{"formula": "AgCu3Ti4Zr4", "sg": "No. 8", "xc": "r2SCAN meta-GGA", "mean distance from Ag to its 12 nearest neighbours [Å]": 2.935, "mean distance from Cu to its 12 nearest neighbours [Å]": 2.907}
{"formula": "Ca2SrTe3", "sg": "No. 71", "case": "(001) facet, slab thickness = 13.6 Å", "xc": "DFT-LDA", "calculated smallest direct gap [eV]": 1.219}
{"formula": "As4S3Te3", "case": "sheet", "xc": "PBEsol+D3(BJ)", "calculated widest gap near the Fermi level [eV]": 0.849, "calculated gap between filled and empty levels [eV]": 0.849}
{"formula": "AlCuRhSc", "sg": "No. 216", "xc": "SevenNet-0 (machine-learned potential)", "lowest optical phonon at the zone centre (negative if imaginary) [cm⁻¹]": 82.03}
{"formula": "Co3Pd5Ni2", "sg": "P3m1", "xc": "GGA-PBEsol", "lattice constant a [Å]": 2.644, "lattice constant c [Å]": 21.05}
{"formula": "CRh2RuY", "sg": "No. 65", "case": "Ir substitutional on Rh, 1 in every 12 substituted", "xc": "SG4", "density of states within about 0.4 eV of the Fermi level [states/eV per atom]": 0.529}
{"formula": "CaYO4", "sg": "Cm", "case": "P substituting for O (site 2 of 4), 25% P", "xc": "r2SCAN meta-GGA", "mean distance from the doped site to its 4 nearest neighbours [Å]": 3.099, "change in volume per atom [%]": 24.35}
{"formula": "In6NSb2PAs2", "sg": "Cm", "xc": "MS-PBEl", "remark": "doubtful: it includes the strain energy of another functional's geometry", "energy of mixing from In6NP3As2 and In6NSb3As2 in the Cm structure [meV/atom]": 8.867}
{"formula": "SnSr3Te4", "sg": "No. 25", "xc": "GGA-PBEsol", "volume [Å³/atom]": 35.2}
{"formula": "bcc Ta", "case": "Ni substitutional, 1 in every 32 substituted", "xc": "DFT-LDA", "remark": "doubtful", "density of states within about 0.4 eV of the Fermi level [states/eV per atom]": 1.226}
{"formula": "Bi5SbSe3Te6", "sg": "No. 8", "case": "two-dimensional crystal, 2 monolayers", "xc": "HSE06+D3(BJ)", "remark": "doubtful", "electron affinity [eV]": 4.77}
{"formula": "YLuNb2O8", "sg": "P2", "case": "neutral O vacancy (site 4 of 4), 24-atom cell", "xc": "LAK", "calculated widest gap near the Fermi level [eV]": 2.782, "calculated gap between filled and empty levels [eV]": 1.037}
{"formula": "S5SeW3", "sg": "No. 8", "xc": "r²SCAN+D3(BJ)", "density [g/cm³]": 7.917, "mean distance to the nearest neighbour [Å]": 2.418, "lattice constant a [Å]": 5.527, "lattice constant b [Å]": 9.573, "lattice constant c [Å]": 6.532, "β of the conventional cell [°]": 106.3}
{"formula": "Al4PAsSb2", "sg": "Amm2", "case": "C substituting for P, 1 in 4", "xc": "mBEEF", "calculated widest gap near the Fermi level [eV]": 0.797, "calculated gap between filled and empty levels [eV]": 0.000}
{"formula": "Al10Ge2O19", "sg": "Cmc21", "case": "N substituting for O (site 15 of 15), 1 in 38", "xc": "HSE06 hybrid DFT", "lattice constant a [Å]": 5.870, "lattice constant b [Å]": 30.62, "lattice constant c [Å]": 7.758, "mean distance from the doped site to its 3 nearest neighbours [Å]": 1.885, "change in volume per atom [%]": 0.602}
{"formula": "Ru2CuO6", "sg": "P42/mnm", "case": "neutral Cu-on-Ru antisite, 36-atom cell, from the pure elements", "xc": "r2SCAN meta-GGA", "formation energy [eV]": 2.76}
{"formula": "Br2Cl4Cs2Os", "sg": "No. 139", "xc": "AM05", "density of states within about 0.4 eV of the Fermi level [states/eV per atom]": 0.471, "spin polarisation near the Fermi level [%]": -81.02, "largest spin moment on one atom [μB]": 1.405}
{"formula": "orthorhombic CuGeO3", "sg": "No. 51", "case": "two-dimensional crystal, 1 monolayer", "xc": "HSE12", "remark": "not the ground state", "electron affinity [eV]": 4.17}
{"formula": "Al5W", "sg": "No. 182", "xc": "r²SCAN+SOC", "density of states within about 0.4 eV of the Fermi level [states/eV per atom]": 0.166}
{"formula": "hexagonal Na3P", "case": "(10-10) facet, slab thickness = 17.1 Å", "xc": "GGA-PBEsol", "work function [eV]": 3.03}
{"formula": "InSn5", "case": "(010) film, about 14 Å thick ({110} on the underlying tetragonal axes), with Si for the outermost Sn", "xc": "r2SCAN meta-GGA", "density of states within about 0.2 eV of the Fermi level [states/eV per atom]": 0.473}
{"formula": "Ge3Ti2Zn", "case": "(110)-oriented slab, approximately 8 Å thick, indexed in the ordered unit cell, with Hf on the outermost Ti sites", "xc": "r2SCAN meta-GGA", "density of states within about 0.2 eV of the Fermi level [states/eV per atom]": 0.421}
{"formula": "CMoW", "sg": "No. 164", "xc": "r²SCAN+SOC", "density of states within about 0.2 eV of the Fermi level [states/eV per atom]": 0.464}
{"formula": "O3SnZr", "sg": "No. 148", "xc": "r²SCAN+rVV10", "calculated smallest direct gap [eV]": 3.185}